DFT results

When Au on C's site in Ta2AlC (space group P63/mmc) is calculated with r2SCAN, the magnetic moment of Au is 0 μB, the relaxation volume is 23.2 Å³, the shortest Au-Ta distance is 2.48 Å and the shortest Au-C distance is 3.09 Å.